At the r2SCAN level, BeCdS2 (Pna2_1, No. 33) shows a powder SHG coefficient of 5.68 pm/V, a largest nonlinear optical coefficient d with fundamental and second harmonic polarised in the same direction of 11.7 pm/V and a Miller δ of 0.071 pm/V. According to r2SCAN, ordered Mg0.75Hg0.25Te (P-43m, No. 215) has a powder SHG coefficient of 30.6 pm/V, a largest nonlinear optical coefficient d with fundamental and second harmonic polarised in the same direction of 41.8 pm/V, a refractive index n of 2.508 and a Miller δ of 0.207 pm/V. According to r2SCAN, Ba2GeS5 (Cm, No. 8) has a powder SHG coefficient of 13.7 pm/V, a largest nonlinear optical coefficient d with fundamental and second harmonic polarised in the same direction of 23.9 pm/V and a Miller δ of 0.220 pm/V. According to r2SCAN, ordered Mg0.25Cd0.25Zn0.5Se (I-42m, No. 121) has a powder SHG coefficient of 13.7 pm/V, a largest nonlinear optical coefficient d with fundamental and second harmonic polarised in the same direction of 18.7 pm/V and a Miller δ of 0.126 pm/V. According to r2SCAN, alpha-platinic oxide (P6_3mc, No. 186) has a powder SHG coefficient of 5.53 pm/V, a largest nonlinear optical coefficient d with fundamental and second harmonic polarised in the same direction of 6.58 pm/V and a Miller δ of 0.019 pm/V. At the r2SCAN level, Ba7Cl2F12 (P-6, No. 174) shows a powder SHG coefficient of 0.11 pm/V, a largest nonlinear optical coefficient d with fundamental and second harmonic polarised in the same direction of 0.16 pm/V and a Miller δ of 0.029 pm/V. According to r2SCAN, ordered Ga0.5Al0.5Sb (I-42d, No. 122) has a powder SHG coefficient of 116 pm/V, a largest nonlinear optical coefficient d with fundamental and second harmonic polarised in the same direction of 159 pm/V and a Miller δ of 0.083 pm/V. At the r2SCAN level, AlYSr2S5 (Cmc2_1, No. 36) shows a powder SHG coefficient of 2.69 pm/V, a largest nonlinear optical coefficient d with fundamental and second harmonic polarised in the same direction of 4.18 pm/V and a Miller δ of 0.047 pm/V. According to r2SCAN, Se2S (C2, No. 5) has a powder SHG coefficient of 80.7 pm/V, a largest nonlinear optical coefficient d with fundamental and second harmonic polarised in the same direction of 133 pm/V and a Miller δ of 0.218 pm/V. At the r2SCAN level, ordered Ba0.5Sr0.5CuSeF (P4mm, No. 99) shows a powder SHG coefficient of 5.29 pm/V, a largest nonlinear optical coefficient d with fundamental and second harmonic polarised in the same direction of 6.23 pm/V and a Miller δ of 0.061 pm/V. According to r2SCAN, Ti2SrO5 (C2, No. 5) has a powder SHG coefficient of 5.94 pm/V, a largest nonlinear optical coefficient d with fundamental and second harmonic polarised in the same direction of 11.6 pm/V and a Miller δ of 0.110 pm/V. At the r2SCAN level, NaGe3P3 (Pmc2_1, No. 26) shows a powder SHG coefficient of 13.0 pm/V, a largest nonlinear optical coefficient d with fundamental and second harmonic polarised in the same direction of 27.1 pm/V and a Miller δ of 0.032 pm/V.